Computed values

compound & space group & system & functional & remark & result \\
\hline
FrTcF6 & R-3m & - & r²SCAN shifted to the HSE06 gap & - & calculated onset above band gap 0.08 eV; onset of direct absorption at 10 per μm 5.37 eV; direct absorption at 589 nm 2.6 per μm; efficiency of an ideal solar cell 0.5 μm thick by direct absorption 6.2 % \\
NaSnF5 & C2/c & 119Sn Mössbauer spectrum & r2SCAN & - & isomer shift against CaSnO3 or SnO2 (Sn) -0.24 mm/s; quadrupole splitting (Sn) -1.72 mm/s; field gradient Vzz (Sn) 20.6 ×10²¹ V/m²; field gradient's asymmetry (Sn) 0.14 \\
CaAu$_{2}$AlSi & I$\bar{4}$m2, #119 & - & r2SCAN & - & permittivity at 633 nm (ε1) -6.3; permittivity at 633 nm (ε2) 20 \\
Zr$_{2}$FeZn & P4/mmm, #123 & - & r2SCAN & - & permittivity at 633 nm (ε1) 5.8; permittivity at 633 nm (ε2) 19 \\
Rb$_{2}$K$_{3}$OsO$_{6}$ & C2/m, #12 & - & r2SCAN & - & distance to the next valence band of its spin 1.31 eV \\
Y$_{2}$Fe$_{12}$Co$_{5}$ & R$\bar{3}$m, #166 & - & r2SCAN & - & site moments (Y) -0.36 μB \\
ordered YGe$_{0.75}$Si$_{0.25}$ & Pmm2, #25 & - & r2SCAN & - & mean Bader basin volume (Y) 16.9 Å³; mean Bader basin volume (Ge) 28.1 Å³; mean Bader basin volume (Si) 27.6 Å³ \\
Y$_{3}$NbAl$_{8}$ & R3m, #160 & - & r2SCAN & metallic, and in good metals electrons carry most of the heat & bulk over shear modulus 1.24; longitudinal sound speed 6.95 km/s; transverse sound speed 4.33 km/s; mean sound speed 4.77 km/s; Debye temperature 533 K; minimum lattice thermal conductivity 1.2 W/(m K) \\
Cr6S8U & R-3, rhombohedral & - & r2SCAN & - & states at the Fermi level per eV per atom of its element (Cr 3d) 0.33; states at the Fermi level per eV per atom of its element (U 6d) 0.054; states at the Fermi level per eV per atom of its element (U 5f) 0.40; states at the Fermi level per eV per atom of its element (S 3p) 0.074 \\
Y$_{2}$MnTe$_{4}$ & Fd$\bar{3}$m, #227 & - & HSE06 & - & calculated band gap 1.23 eV \\
Pd$_{9}$AuZn$_{2}$ & P4/mmm, #123 & - & r2SCAN & - & mean Bader basin volume (Pd) 15.4 Å³; mean Bader basin volume (Au) 17.1 Å³; mean Bader basin volume (Zn) 11.1 Å³ \\
LaNiN3 & Cmmm & - & r2SCAN & - & interband ε2 (0.5 eV) 58; interband ε2 (0.75 eV) 25; interband ε2 (1 eV) 18; interband ε2 (1.25 eV) 14; interband ε2 (1.5 eV) 15; interband ε2 (2 eV) 15 \\
Na4La3YTe8 & R-3m & - & r²SCAN+rVV10 & - & electrons per atom (filled shells, Te 5p) 4.8; band centre from the valence band top (filled shells, Te 5p) -1.42 eV \\
Bi(TeO$_{3}$)F & Pca2$_{1}$, #29 & - & r2SCAN & - & bulk modulus 60 GPa \\
NiPtCrO6 & P-31c & - & r²SCAN+U & - & field gradient Vzz (Ni) 0.81 ×10²¹ V/m²; field gradient's asymmetry (Ni) 0.00; quadrupole coupling size (Ni) 3.19 MHz; highest NQR line (Ni) 1.59 MHz; field gradient Vzz (Cr) 4.32 ×10²¹ V/m²; field gradient's asymmetry (Cr) 0.00 \\
Ba2MgS3 & Pnma & - & r²SCAN+rVV10 & - & formation energy -2.19 eV/atom \\